Computed values

RbK2Br3 (space group P1) / HSE / G_H 6.66 GPa / Hill Young's modulus E_H 17.12 GPa / alloy formation enthalpy from the R3m parent compounds RbBr and KBr 4.045 meV/atom / Hill-averaged Poisson ratio 0.286 / v_L (polycrystal) 2.784 km s⁻¹ / polycrystalline shear wave velocity 1.525 km s⁻¹
Sc₃Mn₂PdGe₃ (space group Amm2) / r²SCAN (remark: not the ground state; doubtful) / G_H 63.12 GPa / Hill Young's modulus E_H 156.8 GPa / Hill-averaged Poisson ratio 0.242 / v_L (polycrystal) 5.537 km s⁻¹ / polycrystalline shear wave velocity 3.231 km s⁻¹ / Debye temperature from elastic wave velocities 412.0 K
ZrTeSe₄ (space group P2/m) / rev-vdW-DF2 / G_H 20.42 GPa / Hill Young's modulus E_H 50.41 GPa / Hill-averaged Poisson ratio 0.234
Y₆BSe₃S₂ (space group C2/m) / MACE-MPA-0 (machine-learned potential) / G_H 47.50 GPa / Hill Young's modulus E_H 117.2 GPa / Hill-averaged Poisson ratio 0.233 / v_L (polycrystal) 5.120 km s⁻¹ / polycrystalline shear wave velocity 3.020 km s⁻¹ / Debye temperature from elastic wave velocities 353.1 K